Simulation summary

crystal; theory; remark; result
dissociation of adsorbed CH3CH into adsorbed CH2CH and H on Mo(110); harmonic transition-state theory on r2SCAN+rVV10//rev-vdW-DF2; the same calculation in rev-vdW-DF2 missed its lab check on barriers; "log10(k1/s⁻¹), forward step, T = 200 °C 11.7; log10(k1/s⁻¹), forward step, T = 300 °C 11.9; log10(k1/s⁻¹), forward step, T = 400 °C 12.1; log10 kb (s⁻¹ per site, unit coverages) at 300 °C 4.4"
reaction Ru(CH2CHCH2)* + O* → Ru* + CH2CHCH2O* on Ru(0001); harmonic transition-state theory on optB88-vdW//rev-vdW-DF2; "the same calculation in rev-vdW-DF2 missed its lab check on barriers; the saddle is only one stage's, and another may be higher; DFT didn't follow the whole path"; "log10 of the forward rate constant in s⁻¹ at 200 °C, per site at unit coverages -9.6; log10 of the forward rate constant in s⁻¹ at 300 °C, per site at unit coverages -5.8; log10 of the forward rate constant in s⁻¹ at 400 °C, per site at unit coverages -3.1; log10 kb (s⁻¹ per site, unit coverages) at 300 °C 4.2"